hybrid DFT (HSE06) run on monoclinic HfO2 in P21/c, Sr on Hf's site next to interstitial Cu, charge +2, spin 1/2, about C1 symmetry, nucleus: Hf with 7 O at 2.01 to 2.33 Å, 2.08 Å from the atom with the most spin (remark: the isotropic part lacks core polarization) finished: isotropic ¹⁷⁷Hf hyperfine coupling a = -27.0 MHz, axial ¹⁷⁷Hf hyperfine coupling b (A∥ = a + 2b) = -0.80 MHz